When C2/m β-Ga2O3 with 4.17% P-for-Ga substitution (1.6×10²¹ dopants per cm³) (neutral dopant in a periodic supercell, site coordinated by 4 O, undoped r2SCAN lattice parameters, C_s site symmetry, without SOC) is calculated with HSE06 on r2SCAN geometries (remark: not checked against measurements; another form is close in energy, and other methods may prefer it), the theoretical mean energy of the P s level in the gap (above the valence band edge) is 2.78 eV, the theoretical bottom of the P s level in the gap (above the valence band edge) is 2.73 eV, the theoretical top of the P s level in the gap (above the valence band edge) is 2.84 eV, the filling of the P s level in the gap is 100 % and the share on P of the P s level in the gap is 35 %.